Computed values

- Cs2Th2S5 (Cmce): r²SCAN+rVV10 hole mass (along c) 0.77 m_e, hole mass (along b) 0.81 m_e, hole mass (along a) 48 m_e
- LiMgVF6 (P42nm): r²SCAN+U hole mass (in the ab plane) 12 m_e